Calculated properties

crystal & space group & case & theory & remark & result \\
\hline
polar orthorhombic zirconium dioxide & - & Zn$_{\mathrm{Zr}}$ & r2SCAN with HSE06 band edges & - & highest stable charge state 2 e; q$_{min}$ (lowest stable charge state) -2 e \\
amorphous InGaO_x (In/Ga = 1/1) & - & O atom (bonded to 2 In and 1 Ga; 2.49 Å from the defect) at an O vacancy with one H 3.0 Å away (charge +1; as H on metal; the missing O was bonded to 2 In and 2 Ga; the metals nearest to the vacant site are In at 2.2 Å, Ga at 2.4 Å, Ga at 2.4 Å, In at 2.8 Å and Ga at 3.4 Å) & HSE06 on r2SCAN geometries & such values missed their lab check; a learned potential made the glass & ¹⁷O quadrupolar coupling constant C_Q 5.56 MHz \\
(3OH + H$_{2}$O)/GaN(0001) with one adsorbate on each top-layer Ga & - & Si atom (in Cl5Si2; bonded to 3 Cl and Si) of the adsorbed product of the step O-H* + Si2Cl6 → O-Si(SiCl3)Cl2* + HCl (SiCl3 = trichlorosilyl), surface coverage 0.95 nm⁻² & r2SCAN ΔSCF on r2SCAN+rVV10 geometries & its lab check passed, but had no case like this; the slab has an unscreened polarization field; the surface is metastable, as it has a lower form; the slab's own field lowers the top's lines by roughly 0.2 eV against the substrate's; the product may have lower forms & BE(Si 2p3/2) relative to E$_{vac}$ of the surface prior to adsorption (single-line experimental calibration) 107.49 eV \\
clean β-Si$_{3}$N$_{4}$(0001) surface & - & surface N atom (bonded to 2 Si, and to W of the adsorbate; 0.2 Å below the adsorbate-free surface's top heavy atom; one of 3 alike) beside intact adsorbed W(NtBu)2(NMe2)2, surface coverage 0.67 nm⁻² & r2SCAN ΔSCF on r2SCAN+rVV10 geometries & its lab check passed, but had no case like this; the surface is metastable, as it has a lower form; partly dissociated, with a bond stretched by over 18% & BE(N 1s) relative to E$_{vac}$ of the surface prior to adsorption (single-line experimental calibration) 401.84 eV; N 1s binding energy shift relative to the substrate peak -0.80 eV; N 1s XPS shift due to initial-state effects, measured from the substrate's own peak -0.34 eV; N 1s XPS shift due to final-state effects, measured from the substrate's own peak -0.46 eV \\
thermal ALD of HfSi on Si-terminated HfSi(210) (axes b < c < a) from HfCp2Cl2, then SiH3CH3 & - & doses: 10 Pa for 2 s then 100 Pa for 10 s, with 5 s purges & a mean-field microkinetic model on optB88-vdW//rev-vdW-DF2 (worse than guessing on published processes) & this model missed its lab check; the model has no sink for the precursor's carbon, so any that stays limits growth; no growth of HfSi, with solid SiC favoured; that may be false, as this functional puts deposition too far uphill & net Hf GPC at 400 °C 0.00 atoms/nm²; net Si GPC at 400 °C 0.00 atoms/nm² \\
O-vacancy defect near the SiO$_{2}$/Si$_{0.25}$Ge$_{0.75}$(001) interface, Si$_{0.25}$Ge$_{0.75}$ strain-free & - & 1.4 Å into the amorphous SiO2 from interface 1, total charge 0, reaction: Si-Si + H2 → Si-H + H-Si & r2SCAN+rVV10 & one path at one site in one model; the reactants have a lower arrangement; not checked against measurements & E$_{IS}$ − E(site⁰) − E(H$_{2}$, gas) -0.07 eV \\
H$_{2}$ adsorbed on the mixed aluminum/scandium-terminated (111) face of Al$_{3}$Sc already covered with 8.6 CH$_{3}$ species per square nanometer & - & surface cell area 1.16 nm² & r2SCAN+rVV10//rev-vdW-DF2 & the same calculation in rev-vdW-DF2 missed its lab check on clean surfaces; it binds differently on the clean surface & shift in adsorption energy vs. the clean surface (positive if weaker) 0.24 eV \\
amorphous Ga-Zn oxide (Ga:Zn = 1:2) & - & Ga atom (bonded to 4 O at 1.81 to 1.89 Å), defect-free, quenched sample 3 & HSE06 on r2SCAN geometries & such values missed their lab check; a learned potential made the glass & ⁷¹Ga C_Q -19.6 MHz \\
amorphous mixed oxide of indium, gallium and zinc in the atomic proportions 2:1:3 & - & O atom (bonded to 1 Ga and 3 Zn; 3.26 Å from the defect) at interstitial H (charge +1; as a hydroxyl; nearest metals In at 2.7 Å, In at 2.8 Å, Zn at 2.8 Å, Zn at 2.8 Å and Ga at 3.1 Å) & DFT (r2SCAN) & not checked against measurements; a learned potential made the glass; includes a lasting rearrangement of the glass; without the cell's charged background, about 0.2 eV higher per unit of positive charge; with the core hole its sign may differ & initial-state O 1s core-level shift (CLS) from the mean O binding energy in the defect-free film 0.28 eV; change in the atom's initial-state O 1s binding energy on introducing the defect 0.07 eV \\
the reaction Al(CH3)2Cl2* → Al(CH3)2Cl* + Cl* on Al/Cu-terminated θ-CuAl2(101) & - & - & rev-vdW-DF2 & - & r(Al···Cl) of the scissile bond in the transition structure 2.45 angstrom; absolute value of the transition-state imaginary frequency, frozen slab 70 cm^-1; q$_{ads}$(TS), net Bader charge -0.95 e; ZPE correction to E$_{a}$,fwd -0.01 eV \\
tantalum occupying one tungsten site in a single layer of 2H-WS$_{2}$ in vacuum with both in-plane lattice constants expanded by 2% & - & - & r2SCAN+rVV10 & such values missed their lab check & (1+/0) charge transition level above the VBM -0.28 eV; (1+/0) charge transition level below the CBM 1.75 eV; ε(+1/0) vs. vacuum -6.09 eV; (0/1-) charge transition level above the VBM 0.51 eV; (0/1-) charge transition level below the CBM 0.96 eV; ε(0/-1) vs. vacuum -5.30 eV \\
bare GaSb(110) surface & - & reaction Ga(CH3)3(g) → Ga(CH3)2* + CH3* (dissociative adsorption; Ga(CH3)2 goes to the Sb atom and CH3 to the Ga atom) at two bonded surface atoms (bare Ga and bare Sb), 1.58 nm² surface cell & HSE06-D3(BJ)//r2SCAN+rVV10 & not checked against measurements & adsorption energy prior to reaction, negative for binding -1.06 eV; product energy referenced to the separated reactants -1.50 eV \\
reaction Si3H8* → SiH3SiHSiH3* + H* on Si-terminated PtSi(011) (axes b < a < c) precovered with 3.8 CH2CHCH2 per nm² & - & surface cell area 1.58 nm² & harmonic transition-state theory on optB88-vdW//rev-vdW-DF2 & the same calculation in rev-vdW-DF2 missed its lab check on clean surfaces' barriers & log10 of the forward rate constant in s⁻¹ at 200 °C -2.4; log10 of the forward rate constant in s⁻¹ at 300 °C -0.1; log10 of the forward rate constant in s⁻¹ at 400 °C 1.6; log10 of the backward rate constant in site⁻¹ s⁻¹ at 300 °C and unit coverages -4.8; log10 of the reactive sticking probability at 300 °C, assuming no blocking by the layer -11.3 \\
adsorbed SiClN(CH$_{3}$)$_{2}$ on Co/Si-terminated CoSi$_{2}$(110) & - & - & rev-vdW-DF2 & - & q$_{ads}$ (Bader) -0.26 e; change in work function due to adsorption of one adsorbate per 1.21 nm² -0.55 eV; highest harmonic wavenumber of the adsorbate 3017 cm^-1 \\
gas-phase dissociative ionization e⁻ + AlMe2(iPr-amd) → AlMe2 + iPr-amd⁺ (rearranged) + 2 e⁻ & - & iPr-amd: N,N'-diisopropylacetamidinato & PBE0-D3(BJ)//ωB97X-D3(BJ) & not checked against measurements & thermochemical onset at 0 K 10.65 eV \\
reaction Al(CH3CH(CH2)CH3)(iPr-amd)* → Al(iPr-amd)* + CH3CH(CH2)CH3* on Al-terminated NiAl(100) & - & iPr-amd: N,N'-diisopropylacetamidinate & harmonic transition-state theory on RPBE//rev-vdW-DF2 & - & log10 of the forward rate constant in s⁻¹ at 200 °C -2.4; log10 of the forward rate constant in s⁻¹ at 300 °C 0.3; log10 of the forward rate constant in s⁻¹ at 400 °C 2.3; log10 of the backward rate constant in site⁻¹ s⁻¹ at 300 °C and unit coverages -0.5 \\
*Hf(NH$_{2}$)F → *Hf(NH$_{2}$) + *F on the Hf/N-terminated HfN(100) facet & - & - & r2SCAN+rVV10//rev-vdW-DF2 & this method puts whole depositions too far uphill & Δ$_{r}$E for separately adsorbed species 0.90 eV \\
pristine anatase TiO$_{2}$(101) & - & O atom (bonded to Ru; one of 2 alike) of intact adsorbed RuO4, surface coverage 0.86 nm⁻² & r2SCAN ΔSCF on r2SCAN+rVV10 geometries & not checked against measurements & initial-state term of ΔE$_{B}$(O 1s) relative to O attached to Ru in RuO$_{4}$ gas 0.82 eV \\
OH-terminated α-cristobalite SiO$_{2}$(101) with 4.9 single Si-OH groups per nm² & - & band of the bend of OH bonded to Si (mixed with the motion of the slab's own bonds; Si-O stretch of OH bonded to Si; the lower in wavenumber of 2 such; one mode per cell) at the reacting site after the step Mg-O-H* + HfCl4 → Mg-O-HfCl3* + HCl (earlier: MgCp2 binds at O-H and loses Cp as CpH, then H2O replaces the grafted group's Cp with OH, releasing CpH), cell area 1.6 nm² & r2SCAN+rVV10 & the product may have lower forms; less sure, as it couples to atoms that were held & fraction of the band's vibrational character from the assigned motion 56 % \\
a Ga vacancy near the interface of SiO2 on the polar faces of GaN & - & 5.9 Å into the GaN from interface 1, the Ga face, (0001), of GaN against SiO2, at a site bonded to 4 N & TASK & one site in one model; the same calculation in HSE06 missed its lab check & energy of the 0/-1 transition level relative to the valence-band edge of GaN 0.59 eV \\
vanadium mononitride (VN) & P-6m2 & Na$_{\mathrm{i}}$ & optB86b-vdW on r2SCAN geometries & not checked against measurements; a structure wasn't relaxed in its final electronic state & heat of solution of Na from bulk sodium 11.50 eV \\
a-InGaZnO$_{4}$ at a low density of 5.53 g/cm³ & - & In atom (bonded to 6 O; 3.89 Å from the defect) at an O vacancy with one H 2.7 Å away (charge -1; as H on metal; the missing O was bonded to 2 In and 1 Zn; the metals nearest to the vacant site are Zn at 1.7 Å, In at 1.7 Å, In at 2.3 Å, Zn at 3.2 Å and In at 3.3 Å) & HSE06 on r2SCAN geometries & such values missed their lab check, which had only other elements; a learned potential made the glass; metals trap two of the electrons, and in HSE06 such forms are almost never as stable as charge +1; the sign means little, as η is near 1 & ¹¹⁵In quadrupolar coupling constant C_Q 336 MHz \\
SiH$_{3}$N(CH$_{3}$)$_{2}$/CH$_{2}$CHCH$_{2}$-covered δ-Ni$_{2}$Si(100) (b < a < c, Ni-terminated, 2.9 CH$_{2}$CHCH$_{2}$/nm²) & - & surface cell area 1.05 nm² & rev-vdW-DF2 & this method missed its lab check on clean surfaces; the layer rearranges into a higher form than its reference, and a lower one may exist; it may split as it lands & surface binding energy of the adsorbate, E$_{b}$ (negative if bound) -1.35 eV \\
P4mm PbTiO$_{3}$(001) slab between two RuO$_{2}$-terminated SrRuO$_{3}$(001) electrodes held at the same potential & - & 17 cation planes thick, ending in PbO, cubic perovskite SrRuO3 strained to fit the film, abrupt single-domain model, with La in place of all the outermost cations at its top interface, polarized away from the top interface, reached by spontaneous reversal from the opposite polarity & spin-polarized r2SCAN+rVV10 on geometries relaxed without spin & the same calculation in HSE06 missed its lab check; sensitive to spin; carriers spilled into the film in r2SCAN+rVV10, so barriers and fields reflect a pinned band edge, not the interface & n-type SBH (polarization away from the interface) 0.63 eV; Φ$_{n}$ (P pointing toward the interface) -0.11 eV; hole barrier Φ$_{h}$ at the interface with negative bound polarization charge 1.38 eV; Schottky barrier for holes Φ$_{Bp}$ (P toward the contact) 2.12 eV \\
a free-standing (01-11) film of 6 cation layers cut from hexagonal (P-3m1) La2O3 & - & indexed on a 3.9 × 3.9 × 6.1 Å cell, at +2% biaxial strain, bare & r2SCAN on r2SCAN+rVV10 geometries & not checked against measurements & E$_{surf}$ (mean of both faces, relative to the equally strained crystal) 0.78 J/m²; energy relative to the bulk hexagonal (P-3m1) phase without strain 237.1 meV per cation; energy of the equally strained crystal that it was cut from relative to the bulk hexagonal (P-3m1) phase without strain 5.3 meV per cation; magnitude of the vacuum-level step across the film 0.00 eV \\
Sb5/Ir(111) & - & unreacted on the surface & r2SCAN+rVV10 & this method missed its lab check; the program warned about an electronic state & relative energy of the upright or heaped isomer with respect to the flat-lying isomer 3.38 eV \\
the aqueous oxidation of the Si-C bond of SiF3-CH2SiH3 (a cluster model of SiC or SiCO) by H2O2 & - & 3 further explicit waters, etchant at 1 mol/L, multistep oxidation & LC-ωPBE-D3(BJ)/SMD//B3LYP-D4 & this method missed its lab check & relative Gibbs energy of the pre-reactive complex (25 °C, separated reactants as zero) 34.6 kJ/mol; Gibbs free energy of the intermediate (adduct) relative to the separated reactants at 25 °C 50.7 kJ/mol; Gibbs energy of the second transition state relative to the separated reactants (Si-O forms, C-O forms, Si-C breaks, O-O breaks and H transfer, 25 °C) 154.3 kJ/mol; Gibbs free energy change from the separated reactants to the product complex at 25 °C -283.7 kJ/mol \\
the aqueous cleavage of the Ga-O bond of Ga(OH)2(H2O)-OGa(OH)2(H2O) (a cluster model of Ga2O3) by H3PO4 & - & 3 further explicit waters, etchant at 1 mol/L, a path on which the metal first binds the new group & ωB97M-V/SMD//B3LYP-D4 & this method missed its lab check; includes the metal's uptake of water; the metal may hold too few waters; forms with a further bridge, which can be much lower, were left out & relative Gibbs energy of the pre-reactive complex (25 °C, separated reactants as zero) -33.7 kJ/mol; ΔG of TS1 for Ga-O bond formation at 25 °C with respect to the separate reactants -17.4 kJ/mol; Gibbs free energy of the intermediate (bond intact, new non-water ligand on the metal) relative to the separated reactants at 25 °C -48.8 kJ/mol; G(TS2) − G(separated reactants) for the Ga–O bond-breaking step at 25 °C -20.3 kJ/mol; Gibbs free energy change from the separated reactants to the product complex at 25 °C -42.7 kJ/mol \\
amorphous InGaO_x (In/Ga = 3/1) & - & O atom (bonded to 2 In and 1 Ga; 3.92 Å from the defect) at interstitial H (charge -1; as a hydroxyl; nearest metals In at 2.5 Å, In at 2.5 Å, In at 2.8 Å, In at 3.0 Å and In at 3.3 Å) & DFT (r2SCAN) & not checked against measurements; a learned potential made the glass; it may ionize in a larger cell; metals trap two of the electrons, and in HSE06 such forms are almost never as stable as charge +1; includes a lasting rearrangement of the glass; without the cell's charged background, about 0.2 eV higher per unit of positive charge; with the core hole its sign may differ & initial-state O 1s core-level shift (CLS) from the mean O binding energy in the defect-free film 0.06 eV; change in the atom's initial-state O 1s binding energy on introducing the defect -0.27 eV \\
near-interface H interstitial in Si$_{3}$N$_{4}$/Si(111) & - & 2.4 Å from interface 1 into the Si, q = +1: bonded to 1 Si, q = -1: bonded to 1 Si & hybrid DFT (HSE06) & one site in one model; this method missed its lab check & isotropic Si-29 hyperfine coupling constant of the atom with the largest spin density, charge state 0 -173.0 MHz \\
interfacial Ta at coincident Ru(0001)/w-AlN(000-1) (N-terminated) & - & 1 solute per 0.76 nm², 4:3 surface unit cell match, twist angle 30°, AlN strain 0.5% and 0.5% & DFT (PBEsol) & the same calculation in r2SCAN missed its lab check; an idealized interface, with no sites tried inside the AlN & Rice-Wang change in work of separation per solute atom, solute on the Ru fracture surface (negative if embrittling) 1.20 eV \\
gaseous Ge(SiH3) & - & name: (silyl)germanium & G0W0@ωB97X-D3(BJ)//ωB97X-D3(BJ) & not checked against measurements & IE of occupied level 7, numbered from the top with degenerate levels merged 18.1 eV \\